Calculated properties

## Sc$_{4}$ZrFe$_{5}$ (space group No. 123), at 4 GPa
MS-PBEl results
magnetic moment: 0.38 μB/atom

## MnNi$_{5}$Ga$_{4}$ (space group No. 123)
PBEsol results
magnetic moment: 0.41 μB/atom